Simulation summary

bilayer TaFeTe4 / r2SCAN+rVV10 (remark: this method failed a lab check: work of separation) / interlayer separation energy: 0.362 J/m2